DFT results

HSE06 hybrid DFT gives Nb2O17Zr6 [C2] a calculated energy band gap of 4.46 eV.

HSE06 hybrid DFT predicts that AgCu3O4 [P42/m] has a calculated energy band gap of 1.35 eV.

HSE06 hybrid DFT gives Ba3As14 [P21/c] a calculated energy band gap of 1.76 eV.

HSE06 hybrid DFT predicts that YScSe3 [C2] has a calculated energy band gap of 1.46 eV.

r2SCAN+rVV10 gives CsYSeS [P-3m1] a calculated energy band gap of 2.06 eV.

HSE06 hybrid DFT gives Li3Mg2SbS6 [C2/m] a calculated energy band gap of 1.85 eV.

r2SCAN meta-GGA predicts that Ir2Ru [P-3m1] has a calculated energy band gap of 0.00 eV.

HSE06 hybrid DFT predicts that At4InTl3 [I4/mmm] has a calculated energy band gap of 1.38 eV.

HSE06 hybrid DFT gives H4MgNa2 [I41/acd] a calculated energy band gap of 4.53 eV.

r2SCAN+rVV10 gives Fr2I5Li3 [C2/m] a calculated energy band gap of 4.26 eV.

r2SCAN+rVV10 predicts that AgBr5Na2Sr [Cmc21] has a calculated energy band gap of 3.41 eV.

r2SCAN meta-GGA gives NSbTi3 [Cmcm] a calculated energy band gap of 0.00 eV.

HSE06 hybrid DFT gives CaF6Ge2 [C2/c] a calculated energy band gap of 5.42 eV.

HSE06 hybrid DFT predicts that RbGaBr3 [P21/c] has a calculated energy band gap of 4.35 eV.

HSE06 hybrid DFT predicts that CoInO6Te [P312] has a calculated energy band gap of 3.40 eV.

HSE06 hybrid DFT gives Br6CoV [C2/m] a calculated energy band gap of 1.47 eV.